Formula & Symmetry & System & Theory & Remark & Result & measured \\
\hline
perovskite KZnF3 & Pm-3m & - & DFT-PBEsol & doubtful & hole conductivity effective mass (directional harmonic mean) 1.136 m_e & - \\
8H-SiC & - & - & DFT-PBE & doubtful: it includes the strain energy of another functional's geometry & enthalpy of formation -0.24 eV atom⁻¹ & SiC (phase not stated): formation enthalpy = -65.3 kJ/mol, or -0.338 eV/atom (298 K) \\
CrMoB2 & I-4m2 & - & DFT-PBE & - & DOS near E_F (about ±0.2 eV) 0.549 states/eV per atom & - \\
matlockite-type SrFCl & P4/nmm & -1.2% biaxial strain in the (001) plane & DFT (r2SCAN) & - & conduction-band effective mass 0.54 m_e & - \\
LuYNi2In & Amm2 & - & DFT-PBE & - & DOS near E_F (about ±0.2 eV) 0.554 states/eV per atom & - \\
fluorite-type CoSi2 & Fm-3m & +3% uniaxial strain along [110] & DFT (LDA) & - & calculated density 5.149 g cm⁻³; average nearest-neighbour interatomic distance 2.281 Å; shortest center-to-vertex distance in the Co coordination polyhedron 2.281 Å; maximum first-shell Co–neighbour separation r_max 2.307 Å; mean transverse normal strain -0.862 % & unstrained CoSi2 (Fm-3m): density = 4.9 g/cm³ (300 K) \\
indium phosphide InP & - & +3% (001) biaxial strain & GFN1-xTB (tight binding) & - & total energy per atom referenced to zero strain 11.19 meV/atom; average in-plane stress (tensile positive) 2.239 GPa & - \\
yttrium aluminum nitride YAlN2 & P-4m2 & - & DFT-PBEsol & - & hole conductivity effective mass (directional harmonic mean) 1.166 m_e & - \\
Mo-Co-Ni compound MoCoNi2 & F-43m & - & SevenNet-l3i5 (machine-learned potential) & - & enthalpy of formation 0.03 eV atom⁻¹ & - \\
lead ruthenium niobium oxide PbRu2NbO6 & P4/mmm & - & DFT-PBEsol & - & calculated density 8.670 g cm⁻³; average nearest-neighbour interatomic distance 2.073 Å; a 3.802 Å; c-axis length 7.924 Å; mean Nb-site bond distance (CN = 12) 2.491 Å & - \\
alpha-MoCl3 & - & (001) plane strained biaxially by -3.6%, remaining dimensions unchanged & rVV10 & - & magnetization M 0.00 μB per atom & - \\
AlInO3 & P63/mmc & - & DFT-PBE & - & static relative permittivity 10.7 & - \\